Simulation summary

## Sr₂RhCu [R3m]
r2SCAN+rVV10 results
layer strain when freed: 1.5 %
layer spacing in the crystal: 7.84 Å
shortest contact between layers: 4.61 Å

## Ca₂Ga₂O₂Se₃ [P3̄m1]
r2SCAN+rVV10 results
layer strain when freed: 0.0 %
layer spacing in the crystal: 14.81 Å
shortest contact between layers: 3.98 Å

## CeCmPo₆ [Amm2]
r2SCAN+rVV10 results
layer strain when freed: 0.0 %
layer spacing in the crystal: 13.33 Å
shortest contact between layers: 4.46 Å

## Nb₃SI₃Br₄ [P3m1]
r2SCAN+rVV10 results
layer strain when freed: 0.0 %
layer spacing in the crystal: 6.54 Å
shortest contact between layers: 3.80 Å

## GeSbTe3 [R3m]
r2SCAN+rVV10 results
layer strain when freed: -0.3 %
layer spacing in the crystal: 10.30 Å
shortest contact between layers: 3.84 Å

## Ni2Te [P-3m1]
r2SCAN+rVV10 results
layer strain when freed: 0.0 %
layer spacing in the crystal: 7.43 Å
shortest contact between layers: 3.90 Å

## Pt₂Bi₃Te [P3̄m1]
r2SCAN+rVV10 results
layer strain when freed: 1.1 %
layer spacing in the crystal: 5.55 Å
shortest contact between layers: 3.44 Å

## Al₃Te₄ [R3̄m]
r2SCAN+rVV10 results
layer strain when freed: 0.0 %
layer spacing in the crystal: 13.39 Å
shortest contact between layers: 4.19 Å

## MgGa₂Se₂S₂ [R3̄m]
r2SCAN+rVV10 results
layer strain when freed: 0.0 %
layer spacing in the crystal: 12.53 Å
shortest contact between layers: 3.97 Å

## Ni₅AlTe₂ [I4/mmm]
r2SCAN+rVV10 results
layer strain when freed: -1.1 %
layer spacing in the crystal: 9.77 Å
shortest contact between layers: 3.97 Å

## TaNbCS₂ [P3m1]
r2SCAN+rVV10 results
layer strain when freed: 0.0 %
layer spacing in the crystal: 8.63 Å
shortest contact between layers: 3.58 Å

## SiTe₂ [P3̄m1]
r2SCAN+rVV10 results
layer strain when freed: 0.0 %
layer spacing in the crystal: 6.74 Å
shortest contact between layers: 4.15 Å

## ThHTeI [R3m]
r2SCAN+rVV10 results
layer strain when freed: 0.0 %
layer spacing in the crystal: 7.56 Å
shortest contact between layers: 4.12 Å

## Ti₃Se₂ [I4/mmm]
r2SCAN+rVV10 results
layer strain when freed: 0.0 %
layer spacing in the crystal: 8.24 Å
shortest contact between layers: 3.79 Å

## BaNiSi [P4/nmm]
r2SCAN+rVV10 results
layer strain when freed: 0.5 %
layer spacing in the crystal: 9.88 Å
shortest contact between layers: 5.09 Å

## Mg₂Ga₂SeS₄ [P3̄m1]
r2SCAN+rVV10 results
layer strain when freed: 0.0 %
layer spacing in the crystal: 15.34 Å
shortest contact between layers: 3.82 Å

## SrCaN [R3m]
r2SCAN+rVV10 results
layer strain when freed: 0.4 %
layer spacing in the crystal: 6.68 Å
shortest contact between layers: 4.59 Å

## Sr₄S₃ [R3̄m]
r2SCAN+rVV10 results
layer strain when freed: -0.7 %
layer spacing in the crystal: 14.01 Å
shortest contact between layers: 4.32 Å

## AgTa2S4 [P-3m1]
r2SCAN+rVV10 results
layer strain when freed: 0.0 %
layer spacing in the crystal: 13.03 Å
shortest contact between layers: 3.51 Å

## Ba₂IrZn [R3m]
r2SCAN+rVV10 results
layer strain when freed: 0.5 %
layer spacing in the crystal: 8.49 Å
shortest contact between layers: 5.04 Å

## Ba₈Rh₃Se [R3̄m]
r2SCAN+rVV10 results
layer strain when freed: 0.2 %
layer spacing in the crystal: 7.22 Å
shortest contact between layers: 4.74 Å

## Ba₂Rh₃ [P3̄m1]
r2SCAN+rVV10 results
layer strain when freed: 0.4 %
layer spacing in the crystal: 9.09 Å
shortest contact between layers: 4.92 Å

## Cu2As2Se5 [C2/m]
r2SCAN+rVV10 results
layer strain when freed: -0.2 %
layer spacing in the crystal: 9.15 Å
shortest contact between layers: 3.69 Å

## Ba8AgAu3 [R-3m]
r2SCAN+rVV10 results
layer strain when freed: 0.9 %
layer spacing in the crystal: 7.41 Å
shortest contact between layers: 4.67 Å